DFT results

Crystal & Space group & Theory & N K-edge linear dichroism [Mb] & BSE depth of the lowest-energy N K-edge XAS peak below the CBM [eV] \\
\hline
(NO)(PF6) & R3 & BSE on r²SCAN & 25.88 & 9.3 \\
rhombohedral NO$_{5}$SF & R3m & BSE on r²SCAN & 23.29 & 9.3 \\
monoclinic ZnN$_{2}$O$_{2}$F$_{4}$ & C2/m & BSE on r²SCAN & 25.83 & 5.9 \\
HNO3 & Cm & BSE on r²SCAN & 21.66 & 7.3 \\
monoclinic NF$_{7}$C & Cm & BSE on r²SCAN & 17.39 & 9.5 \\
ZnGaNOF6 & P3 & BSE on r²SCAN & 25.63 & 8.3 \\
triclinic CF$_{7}$NO & P1 & BSE on r²SCAN & 25.95 & 6.9 \\
cubic NF$_{3}$ & P2$_{1}$3 & BSE on r²SCAN & 0.00 & 9.7 \\
rhombohedral MgAl$_{3}$NO$_{2}$F$_{12}$ & R-3m & BSE on r²SCAN & 23.06 & 10.1 \\
triclinic NO$_{3}$CBF$_{4}$ & P-1 & BSE on r²SCAN & 25.85 & 8.5 \\
rhombohedral MoNOF$_{7}$ & R3m & BSE on r²SCAN & 26.48 & 9.1 \\
SiN2S2O8F6 & C2/m & BSE on r²SCAN & 25.35 & 6.6 \\